DFT results

Cd3Hg3Zn2Se8 (Cmm2, #35), +2.4% (001) biaxial strain, out-of-plane dimension fixed by GGA-PBEsol → mean nearest-neighbour (NN) spacing 2.568 Å, distance from zinc to the closest atom in its first coordination shell 2.500 Å, maximum distance from Zn to its first-shell neighbors 2.503 Å
Fe2BiCl, sheet by GGA-PBEsol → mean nearest-neighbour (NN) spacing 2.485 Å, thickness t measured between outermost atomic centres 3.795 Å, cell parameter a 3.434 Å, mean Bi-site bond distance (CN = 4) 2.720 Å
tetragonal barium titanium oxide (P4mm, #99), +1.5% (100) biaxial strain, out-of-plane dimension fixed by GGA-PBEsol → mean nearest-neighbour (NN) spacing 2.090 Å, distance from oxygen to the closest atom in its first coordination shell 1.831 Å, maximum distance from O to its first-shell neighbors 2.015 Å
WZrS4, sheet by GGA-PBEsol → mean nearest-neighbour (NN) spacing 2.445 Å, thickness t measured between outermost atomic centres 3.094 Å, cell parameter a 3.372 Å, cell length b 5.860 Å, mean Zr-site bond distance (CN = 8) 2.736 Å
HfNbN2 (P-6m2, #187), at the lattice parameters of HfZrN2 by r²SCAN → mean nearest-neighbour (NN) spacing 2.270 Å, mean Nb-site bond distance (CN = 6) 2.262 Å
TiO2 (P42/nmc), on the lattice of HfO2 by r²SCAN → mean nearest-neighbour (NN) spacing 1.947 Å, mean Ti-site bond distance (CN = 4) 1.947 Å
RuIrAg2Al5 (Pmm2, #25), at the lattice parameters of RuIrCu2Al5 by GGA-PBEsol → mean nearest-neighbour (NN) spacing 2.459 Å, average distance from the Ag site to its first coordination shell 2.554 Å
BaSrHfTiO6 (Pmmm), +2% biaxial strain in the (100) plane, other dimensions held by GGA-PBEsol → mean nearest-neighbour (NN) spacing 2.183 Å, distance from barium to the closest atom in its first coordination shell 2.901 Å, maximum distance from Ba to its first-shell neighbors 2.902 Å
ordered SnS0.25Te0.75 (Pm, #6), at the lattice parameters of Ge4STe3 by GGA-PBEsol → mean nearest-neighbour (NN) spacing 2.854 Å, average distance from the Sn site to its first coordination shell 2.912 Å
RbF, sheet by GGA-PBEsol → mean nearest-neighbour (NN) spacing 2.746 Å, thickness t measured between outermost atomic centres 2.844 Å, cell parameter a 3.886 Å, mean Rb-site bond distance (CN = 5) 2.749 Å
InGaS3 (R3c, #161), +3% (0001) biaxial strain, out-of-plane dimension fixed by r²SCAN → mean nearest-neighbour (NN) spacing 2.430 Å, distance from gallium to the closest atom in its first coordination shell 2.381 Å, maximum distance from Ga to its first-shell neighbors 2.781 Å
Ga3AlPSb3 (P1, #1), at the lattice parameters of Ga3AlPAs3 by GGA-PBE → mean nearest-neighbour (NN) spacing 2.394 Å, mean Sb-site bond distance (CN = 4) 2.520 Å
Hf4TaC5 (R-3m, #166), +2% (10-10) biaxial strain, out-of-plane dimension fixed by GGA-PBEsol → mean nearest-neighbour (NN) spacing 2.285 Å, distance from hafnium to the closest atom in its first coordination shell 2.293 Å, maximum distance from Hf to its first-shell neighbors 2.353 Å
ZnSnCd2O4 (I4mm, #107), at the lattice parameters of ZnSnGe2O4 by rev-vdW-DF2 → mean nearest-neighbour (NN) spacing 2.060 Å, mean Cd-site bond distance (CN = 4) 2.224 Å
Si4C3Ge (Cm, #8), [100], [010] shear strain component = +1.2% by GGA-PBE → mean nearest-neighbour (NN) spacing 1.970 Å, distance from germanium to the closest atom in its first coordination shell 2.247 Å, maximum distance from Ge to its first-shell neighbors 2.264 Å
TiV2NbO8 (Pm, #6), [010], [100] shear strain component = +4.5% by GGA-PBE → mean nearest-neighbour (NN) spacing 1.861 Å
gallium(III) arsenide (GaAs), at the lattice parameters of AlAs by GGA-PBE → mean nearest-neighbour (NN) spacing 2.482 Å, mean Ga-site bond distance (CN = 4) 2.482 Å
tin(IV) selenide (SnSe2), sheet, +2% in-plane biaxial strain by GGA-PBE → mean nearest-neighbour (NN) spacing 2.768 Å, thickness t measured between outermost atomic centres 3.143 Å, distance from tin to the closest atom in its first coordination shell 2.768 Å, maximum distance from Sn to its first-shell neighbors 2.768 Å
Ba2Ti2Fe2As4O (I4/mmm), +6.75% shear strain between [001] and [110] by GGA-PBEsol → mean nearest-neighbour (NN) spacing 2.437 Å, distance from iron to the closest atom in its first coordination shell 2.290 Å, maximum distance from Fe to its first-shell neighbors 2.310 Å
gallium monosulfide (GaS), sheet, -1.2% in-plane biaxial strain by GGA-PBE → mean nearest-neighbour (NN) spacing 2.349 Å, thickness t measured between outermost atomic centres 4.672 Å, distance from sulfur to the closest atom in its first coordination shell 2.349 Å, maximum distance from S to its first-shell neighbors 2.349 Å
ordered Sc0.75In0.25N (C2/m, #12), +2.25% (001) biaxial strain, out-of-plane dimension fixed by GGA-PBE → mean nearest-neighbour (NN) spacing 2.262 Å, distance from nitrogen to the closest atom in its first coordination shell 2.230 Å, maximum distance from N to its first-shell neighbors 2.391 Å
VW3S7Se (P3m1, #156), at the lattice parameters of NbW3S7Se by rev-vdW-DF2 → mean nearest-neighbour (NN) spacing 2.421 Å, mean V-site bond distance (CN = 6) 2.370 Å
ordered Mo0.25W0.75O2, sheet by GGA-PBEsol → mean nearest-neighbour (NN) spacing 2.027 Å, thickness t measured between outermost atomic centres 2.452 Å, cell parameter a 5.612 Å, mean O-site bond distance (CN = 3) 2.031 Å
LiMg2Mn3O8 (R3m, #160), -3.6% (0001) biaxial strain, out-of-plane dimension fixed by GGA-PBEsol → mean nearest-neighbour (NN) spacing 1.878 Å, distance from manganese to the closest atom in its first coordination shell 1.869 Å, maximum distance from Mn to its first-shell neighbors 1.916 Å
sillimanite (Al2SiO5) (Pnma), +1.6% biaxial strain in the (100) plane, other dimensions held by r²SCAN → mean nearest-neighbour (NN) spacing 1.689 Å, distance from aluminum to the closest atom in its first coordination shell 1.718 Å, maximum distance from Al to its first-shell neighbors 1.973 Å
AgCu2Al3 (P2/m, #10), [100], [010] shear strain component = +2.25% by r²SCAN → mean nearest-neighbour (NN) spacing 2.597 Å, distance from silver to the closest atom in its first coordination shell 2.625 Å, maximum distance from Ag to its first-shell neighbors 2.843 Å
InGa2Al3N6 (P3m1, #156), [1-100], [0001] shear strain component = +1.12% by GGA-PBEsol → mean nearest-neighbour (NN) spacing 1.926 Å, distance from gallium to the closest atom in its first coordination shell 1.927 Å, maximum distance from Ga to its first-shell neighbors 1.961 Å
Ba2ZnN2 (I4/mmm, #139), -3% (100) biaxial strain, out-of-plane dimension fixed by GGA-PBEsol → mean nearest-neighbour (NN) spacing 2.088 Å, distance from barium to the closest atom in its first coordination shell 2.520 Å, maximum distance from Ba to its first-shell neighbors 2.874 Å
InSbTe3, sheet, -1.5% in-plane biaxial strain by GGA-PBEsol → mean nearest-neighbour (NN) spacing 2.944 Å, thickness t measured between outermost atomic centres 7.182 Å, distance from indium to the closest atom in its first coordination shell 2.846 Å, maximum distance from In to its first-shell neighbors 3.102 Å
AsTaO4 (Cmmm, #65), at the lattice parameters of SbTaO4 by GGA-PBE → mean nearest-neighbour (NN) spacing 2.075 Å, mean As-site bond distance (CN = 6) 2.254 Å
ZrTiVN3 (P3m1, #156), at the lattice parameters of ZrTiNbN3 by GGA-PBEsol → mean nearest-neighbour (NN) spacing 2.167 Å, mean V-site bond distance (CN = 6) 2.141 Å
tungsten disulphide (WS2), sheet, -2% in-plane biaxial strain by GGA-PBEsol → mean nearest-neighbour (NN) spacing 2.388 Å, thickness t measured between outermost atomic centres 3.184 Å, distance from tungsten to the closest atom in its first coordination shell 2.388 Å, maximum distance from W to its first-shell neighbors 2.388 Å